Computed values

Compound  Symmetry  Method  Elastic shear modulus [GPa]  Young modulus [GPa]  Poisson's ratio ν  Volumetric mass density [g cm⁻³]  Bulk modulus B [GPa]  Elastic anisotropy index Aᵁ
Sc2NiP  Amm2, No. 38  r2SCAN  71.5  178  0.25  4.47  117  0.18
Co2MoAl  P4/mmm  r2SCAN  121  294  0.21  8.09  168  0.87
Mg3Ni2Rh  P-3m1  r2SCAN  63.3  159  0.26  5.80  109  0.44
In2Se5  I4/m, No. 87  r2SCAN+rVV10  19.4  47.3  0.22  5.49  27.3  0.82
Ca4Au3Sb  I4/mmm, No. 139  r2SCAN  25.7  66.2  0.29  7.31  52.2  0.04
TiPd3Au2  Cmmm, No. 65  r2SCAN  63.7  171  0.34  13.4  177  0.55
Nd3Ni6Si2  Im-3m, No. 229  r2SCAN  60.5  154  0.27  7.95  114  0.21
Hf3RuAl3Ge2  P-62m, No. 189  r2SCAN  70.9  183  0.29  9.41  143  0.34
AsTe3  R-3m, No. 166  r2SCAN+rVV10  12.1  34.0  0.41  6.69  61.2  4.9
La2Ni3CuSi4  P-4m2, No. 115  r2SCAN  70.6  179  0.27  6.42  127  0.48
La4Ni3Ga  Pmm2, No. 25  r2SCAN  10.3  28.8  0.40  6.87  48.2  4.1
MnCo5  Cmmm, No. 65  r2SCAN  59.2  160  0.35  8.55  176  6.5
2H-LaBr2  P63/mmc  r2SCAN+rVV10  11.9  30.0  0.26  4.93  19.4  1.2
YPd2Sn  P6_3/mmc, No. 194  r2SCAN  46.2  122  0.32  8.67  114  0.09
Zr2GeSiSe2  P-4m2, No. 115  r2SCAN  71.5  175  0.23  6.44  102  1.1
MgSb2Te4  C2/m, No. 12  r2SCAN+rVV10  19.0  48.4  0.27  5.80  35.1  0.76
Ba2PdSi  R3m, No. 160  r2SCAN+rVV10  6.0  16.3  0.35  4.56  16.7  11
Y5BiTe5  C2/m, No. 12  r2SCAN+rVV10  32.5  80.9  0.24  6.16  52.4  1.4
BaAu2Zn3  C2/m, No. 12  r2SCAN  14.9  41.4  0.39  9.25  58.9  3.8
La2SbSe  P4/mmm, No. 123  r2SCAN+rVV10  36.2  91.6  0.26  6.29  64.9  1.9
Cu2AuGe4  C2/m, No. 12  r2SCAN  25.9  71.6  0.38  8.53  100  0.56
La3Co2Ge4  C2/m, No. 12  r2SCAN  45.2  113  0.25  7.06  73.8  0.47
Y2RuAg2  I4/mmm  r2SCAN  41.6  109  0.31  7.98  95.0  0.16
GdNiSi2  Cmcm, No. 63  r2SCAN  73.8  186  0.26  6.90  127  0.23